Calculated properties

hexagonal NbN(10$\bar{1}$0) on monoclinic As$_{2}$Se$_{3}$(010) by r²SCAN+rVV10 (remark: this method failed a lab check: work of separation) → work of separation W$_{sep}$ 0.44 J m⁻²